rVV10 gives an atomically thin sheet of orthorhombic As2Si (2-layer) a theoretical minimum direct band gap of 1.020 eV.